IrNiCu₂Al₄ [Cmm2, No. 35], neutral Ir-on-Ni antisite defect (Ir_Ni), periodic cell with 32 atoms by HISS → density of states within about 0.4 eV of the Fermi energy 0.179 states/eV per atom
MgY₂Ag, (110) thin film, roughly 10 Å in thickness, outermost Ag sites occupied by Cu by HSE06 → work function Φ 3.60 eV
WPt3 [Pmmn], (001) surface, 9.7 Å film by AM05 → work function Φ 5.25 eV
Sm₂Ti₂O₅S₂(101) surface [I4/mmm, No. 139], 3.7 Å thick film by r2SCAN → surface energy γ 0.74 J m⁻²
Ti₆MoCo₅ [Cmmm, No. 65] by r2SCAN → density of states within about 0.4 eV of the Fermi energy 0.911 states/eV per atom
Mg₂MnCl₆, two-dimensional (2D) nanosheet by r²SCAN+rVV10 → ionization energy 6.92 eV
LaPd₂SbP [P4/nmm, No. 129] by PBEsol → cell volume per atom 19.9 Å^3/atom
Pd₂Ag₇ [P3̄1m, No. 162], In substitutional on Ag (In_Ag) (next to 10 Ag and 2 Pd), 1/21 substitution by AM05 (remark: doubtful) → density of states within about 0.4 eV of the Fermi energy 0.390 states/eV per atom
RaCd₂P₂(112̄0) surface [P3̄m1, No. 164], 4.4 Å thick film by BEEF-vdW → electron affinity (EA) 3.18 eV
Nb5CrMn4 [P4/mmm] by AM05 → theoretical Eg 0.00 eV
palmierite-type strontium orthovanadate, Ni substitutional on vanadium (Ni_V), 1/4 substitution by r²SCAN+rVV10 → net spin magnetic moment per cell 5 μ_B, highest spin moment of any atom 2.183 μ_B
Ti₂TaNbC₃ [R3m, No. 160], neutral Ta vacancy (V_Ta), periodic cell with 28 atoms by HSE06 → density of states within about 0.4 eV of the Fermi energy 0.419 states/eV per atom
Tl2PdHgCl6 [C2/m], (100) surface, 10.3 Å film by HLE17 → ionization energy 7.60 eV
Zn₃GeSb₄ [I4̄2m, No. 121], neutral C interstitial defect (Cᵢ), relative to the pure elements, supercell of 32 atoms by HSE06 (remark: doubtful: it includes the strain energy of another functional's geometry) → energy of formation 2.56 eV
Ti₃Ru(010) surface [Cmcm, No. 63], 17.7 Å thick film by PBEsol → surface energy γ 2.15 J m⁻²
Ti2Al [P63/mmc] by r2SCAN → length of lattice vector a 4.543 Å, length of lattice vector c 5.523 Å
KInP [C2/m, No. 12] by r2SCAN → length of lattice vector a 10.97 Å, b-axis lattice constant 4.230 Å, length of lattice vector c 7.688 Å
molybdenum digermanide [P6₂22, No. 180] by optB86b-vdW → ΔEf -0.12 eV per atom
Bi₃Sb₃S₂Te₇ [P1, No. 1], two-dimensional (2D) nanosheet, 1L by rVV10 → harmonic average of the effective mass of holes over crystal directions 0.433 m₀
Mg₆AuZn(100) surface [I4/mmm, No. 139], 4.6 Å thick film by PBEsol → surface energy γ 0.83 J m⁻²
ordered Hg₀.₂Zn₀.₈Te(100) surface [Imm2, No. 44], 8.7 Å thick film by PBEsol → ionization energy 5.14 eV
ordered Mo₀.₅W₀.₅O₃ [P4mm, No. 99], vanadium substitutional on W, 1/4 substitution by r2SCAN (remark: doubtful) → net spin magnetic moment per cell 0.111 μ_B, highest spin moment of any atom 0.014 μ_B
Ti3Pd4Al [Pmma], neutral Ti-on-Al antisite, 32-atom cell by r2SCAN → average outward displacement of the defect's nearest neighbors 0.019 Å, displacement d_max of the most displaced host atom 0.094 Å
MnFeS₃(010) surface [P2₁/m, No. 11], 6.5 Å thick film by PBEsol (remark: doubtful) → surface energy γ 0.73 J m⁻²
Zr6CuAs2 [P-62m], (10-10) surface, 6.4 Å film by LDA → density of states within about 0.2 eV of the Fermi energy 1.529 states/eV per atom
Zr₂GaC(112̄0) surface [R3̄m, No. 166], 9.9 Å thick film by OFR2 → theoretical Eg 0.00 eV
WFePd₆ [P4/mmm, No. 123] by HSE06 (remark: doubtful: the run may have ended in a false, metastable or unconverged electronic or spin state) → density of states within about 0.4 eV of the Fermi energy 0.535 states/eV per atom, spin polarization near the Fermi level -36.20 %
Cs₂CaZn₂Se₂S₂ [C2/m, No. 12] by PBE0 → K0 26 GPa
La₂CuMn₃Ge₄ [P4̄m2, No. 115], neutral La-on-Mn antisite defect (La_Mn) (site 1 of 3), periodic cell with 30 atoms by r2SCAN → density of states within about 0.4 eV of the Fermi energy 0.396 states/eV per atom, spin polarization near the Fermi level -22.92 %, net spin magnetic moment per cell 30.02 μ_B, highest spin moment of any atom 3.909 μ_B
monoclinic yttrium oxide, Si substitutional on O (Si_O) (site 3 of 5), 1/27 substitution by r2SCAN → energy of substitution 10.55 eV
Y₂TaNbO₈ [C2, No. 5] by optB88-vdW → ΔEf -3.69 eV per atom
Ti₄TaRu(010) surface [C2/m, No. 12], 6.7 Å thick film by r²SCAN+D3(BJ)+SOC → work function Φ 4.51 eV